Calculated properties

B4PAsSb2 (R3m), +0.5% uniaxial strain along [11-20]
functional: r2SCAN
average volume per atom: 15.4 Å^3/atom

Zr5TiSn2 (I4/mmm)
functional: HSE06
average volume per atom: 21.5 Å^3/atom

AuCu₄In (F-43m)
functional: HSEsol
average volume per atom: 13.9 Å^3/atom

Ga₂PSb (C2/m)
functional: PET-OMAD-S (machine-learned potential)
remark: doubtful
average volume per atom: 19.8 Å^3/atom

Hf2Cr3Pt (R-3m)
functional: mBEEF
average volume per atom: 14.7 Å^3/atom

Ir₅Cu (P4/mmm)
functional: r2SCAN
average volume per atom: 13.8 Å^3/atom

ScRu₂Ga (Fm-3m)
functional: r2SCAN
average volume per atom: 14.8 Å^3/atom

LaZr₃ (P4/mmm)
functional: PBEsol
average volume per atom: 24.5 Å^3/atom

RbCrSe2 (R3m)
functional: HSE12s
average volume per atom: 26.8 Å^3/atom

Sc₃Ni₂Zn (P4/mmm)
functional: r2SCAN
average volume per atom: 16.5 Å^3/atom

K₃ClBr₂ (P-3m1)
functional: HSE06
average volume per atom: 35.3 Å^3/atom

MoRu₂Zn (Fm-3m), at 10 gigapascals
functional: LDA
average volume per atom: 13.0 Å^3/atom

MgAgAs-type TiPtGe
functional: LAK
average volume per atom: 18.0 Å^3/atom

VWRhAu (Pmmm)
functional: HSE12
average volume per atom: 14.5 Å^3/atom

La₃FeNiAu₂ (Cm)
functional: PBEsol
remark: not the ground state
average volume per atom: 23.3 Å^3/atom

Nb₄SiGeC₂ (P-6m2)
functional: PBEsol
average volume per atom: 13.9 Å^3/atom

Hf₆Al₃CN₂ (C2/m)
functional: r2SCAN
average volume per atom: 15.9 Å^3/atom

Ti₆InGe (P-6m2)
functional: HSE06
average volume per atom: 16.8 Å^3/atom

Na₃LiCu₄S₄ (C2/m)
functional: r2SCAN
average volume per atom: 17.0 Å^3/atom

TaRe (Pm-3m)
functional: SevenNet-0 (machine-learned potential)
average volume per atom: 16.4 Å^3/atom

LaRh₂NiB (P4/mmm)
functional: TM
average volume per atom: 14.6 Å^3/atom

C₂H₆Zn (P2₁/c), at 1.5 gigapascals
functional: r²SCAN+D3(BJ)
average volume per atom: 8.3 Å^3/atom

La2NiO2 (I4/mmm)
functional: HSE12
average volume per atom: 17.4 Å^3/atom

C₃Si (Pmma)
functional: SevenNet-l3i5 (machine-learned potential)
remark: doubtful: it relaxed to a cell whose proportions differ from the given one's by over 8%
average volume per atom: 8.0 Å^3/atom